{"formula": "F at the Ir(111)/N-terminated wurtzite AlN(000-1) coincidence interface", "case": "0.77 nm² of interface per solute atom, surface cell ratio 4:3, relative rotation 30°, residual AlN strain 1% / 1%", "xc": "DFT (r2SCAN)", "remark": "not checked against measurements; an idealized interface, with no sites tried inside the AlN; a lower, rearranged form isn't counted; a lower, rearranged form on a fracture surface isn't counted; the fracture surfaces are metastable", "surface segregation energy E_seg^surf relative to substitution in bulk Ir, solute on the Ir fracture surface (negative if bound) [eV]": -5.02}